Simulation summary

Mn1 Te1 [P6_3/mmc, no. 194]
functional: PW91
mean Fermi velocity: 3.288 10⁵ m/s
largest spin moment on one atom: 3.814 μB
measured: ordered moment 5 μB (NiAs type, for Mn)

Au1 Ga1 O2 [P3m1, no. 156]
functional: PBE+D3(BJ)
mean Fermi velocity: 1.310 10⁵ m/s

Ag1 Al3 [P4/mmm, no. 123]
functional: SCAN
remark: doubtful
mean Fermi velocity: 11.30 10⁵ m/s

Ag1 Cu2 Ni1 [P4mm, no. 99]
functional: MS2
mean Fermi velocity: 5.305 10⁵ m/s

In1 Li2 Sn1 [Fm-3m, no. 225], at p = 4 GPa
functional: LDA
remark: doubtful
mean Fermi velocity: 11.68 10⁵ m/s

As1 In1 [P4/nmm, no. 129]
functional: LDA
mean Fermi velocity: 5.186 10⁵ m/s

CeSn3 [Pm-3m]
functional: WC
remark: doubtful
mean Fermi velocity: 2.929 10⁵ m/s

NaCl-type CeO, (111)-plane biaxial strain: -1.5%
functional: PBE
mean Fermi velocity: 1.308 10⁵ m/s